Calculated properties

According to transition-state theory on rev-vdW-DF2//r2SCAN+rVV10, 1,3-dimethylimidazol-2-ylidene adsorbed on amorphous HfO2 surface bearing 6.7 OH groups per nm² (1.19 nm² cell) (remark: not checked against measurements; one patch of a glass that a learned potential made) has an E_a(molecular desorption, 250 °C) in the Arrhenius rate law of 1.37 eV, a log10 k_des (k_des in s⁻¹) for desorption of the intact molecule at 150 °C of 1.5, a log10 k_des (k_des in s⁻¹) for desorption of the intact molecule at 250 °C of 4.6, a log10 k_des (k_des in s⁻¹) for desorption of the intact molecule at 350 °C of 6.7 and a log10 k_des (k_des in s⁻¹) for desorption of the intact molecule at 450 °C of 8.2.